Compound, Space group, Case, Method, Remark, Result
Ca2CuZn2As3, "P63/mmc, #194", at T = 300 K, r2SCAN, -, cubic forces at classical thermal displacements percent of harmonic 24; four phonon percent of heat carrying phonons scattering 7; tunnelling percent of conductivity 5
TiSe5, Cmcm, holes, HSE06 + SOC, -, Seebeck coefficient at 900 K (doping 1e+18 per cm³) -33 μV/K; Seebeck coefficient at 900 K (doping 1e+19 per cm³) 6 μV/K; Seebeck coefficient at 900 K (doping 1e+20 per cm³) 95 μV/K
TaVO5, "P21/c, #14", n-type carriers, HSE06, -, Seebeck coefficient at 900 K (doping 1e+18 per cm³) -625 μV/K; Seebeck coefficient at 900 K (doping 1e+19 per cm³) -427 μV/K; Seebeck coefficient at 900 K (doping 1e+20 per cm³) -236 μV/K; Seebeck coefficient at 900 K (doping 1e+21 per cm³) -73 μV/K
Gd2Be2GeO7, P-421m, at 600 K, r2SCAN, -, median free path (heat carriers) 43 nm; median speed (heat carriers) 3.3 km/s; median lifetime (heat carriers) 9.0 ps
Sr4Ti3IrO12, "P4/m, #83", -, r2SCAN, "may be too low, without LO-TO splitting", highest phonon frequency 831 cm-1
X2-Lu2SiO5, C2/c, electrons, HSE06 + SOC, -, Seebeck coefficient at 300 K (doping 1e+18 per cm³) -393 μV/K; Seebeck coefficient at 300 K (doping 1e+19 per cm³) -203 μV/K; Seebeck coefficient at 300 K (doping 1e+20 per cm³) -63 μV/K
arsenic selenide, "R-3m, #166", -, r2SCAN+rVV10, -, percent change of axes for 1 percent of volume (a) 0.13; percent change of axes for 1 percent of volume (c) 0.74
SrBe3O4, P-62c, -, r2SCAN, -, static permittivity 8
CrReO4, "C2/m, #12", -, r2SCAN+U, -, vibrational free energy (50 K) 78 meV/atom; vibrational free energy (100 K) 77 meV/atom; vibrational free energy (200 K) 71 meV/atom; vibrational free energy (298 K) 59 meV/atom; vibrational free energy (600 K) -12 meV/atom; vibrational free energy (1000 K) -161 meV/atom
MnSbSe2Br, Pnma, at 300 K, r2SCAN+rVV10, -, lattice thermal conductivity (a) 0.89 W/(m K); lattice thermal conductivity (b) 1.6 W/(m K); lattice thermal conductivity (c) 0.76 W/(m K)
La3MgAlS7, "P63, #173", n-type carriers, r2SCAN + SOC, -, Seebeck coefficient at 300 K (doping 1e+18 per cm³) -546 μV/K; Seebeck coefficient at 300 K (doping 1e+19 per cm³) -349 μV/K; Seebeck coefficient at 300 K (doping 1e+20 per cm³) -163 μV/K; Seebeck coefficient at 300 K (doping 1e+21 per cm³) -21 μV/K
CrMo2Se4S2, Pc, at 600 K, r2SCAN+rVV10, -, frequency below which heat is carried (50%) 71 cm-1; frequency below which heat is carried (90%) 135 cm-1